Computed values

[PBEsol] CsScS₂O₈ (P3̄m1, #164), lattice fixed to that of RbScS₂O₈ (remark: doubtful: two programs disagree under PBEsol): signed birefringence (nε − nω) = -0.044
[r2SCAN] Ba2MgCl6 (P-62m) (remark: doubtful: two programs disagree under PBEsol): signed birefringence (nε − nω) = -0.026